Within DFT-r2SCAN, L10 FePt is found to have a lattice constant a of 2.729 Å, a lattice constant c of 3.734 Å, a density of 14.99 g/cm³, a mean distance to the nearest neighbour of 2.685 Å, a shortest distance from Fe to its first shell of neighbours of 2.685 Å and a longest distance from Fe to its first shell of neighbours of 2.729 Å. Measurements on FePt (P4/mmm) find a = 2.719, c = 3.722 Å (CuAu type (L1_0), primitive tetragonal cell, c/a = 1.369). Measurements on FePt (tetraferroplatinum, P4/mmm) find a density of 15.07 g/cm³.

Within rVV10, C46H26Br6N8O12 (space group P-1) (3 GPa) is found to have a lattice constant a of 9.804 Å, a lattice constant b of 9.269 Å, a lattice constant c of 11.79 Å, a density of 2.327 g/cm³, a mean distance to the nearest neighbour of 1.222 Å and a shortest distance from C to its first shell of neighbours of 1.080 Å.

Fe2AlGe (space group P4/mmm) (P4/mmm order with 67% unlike pairs) was studied in DFT-PBEsol, where its lattice constant a equals 3.992 Å, its lattice constant c equals 2.850 Å, its density equals 7.727 g/cm³ and its mean distance to the nearest neighbour equals 2.452 Å.

Within DFT-r2SCAN, Na2CuSnCl6 (space group R3) is found to have a lattice constant a of 6.753 Å, a lattice constant c of 18.05 Å, a density of 3.082 g/cm³, a mean distance to the nearest neighbour of 2.559 Å, a shortest distance from Cu to its first shell of neighbours of 2.457 Å and a longest distance from Cu to its first shell of neighbours of 2.515 Å.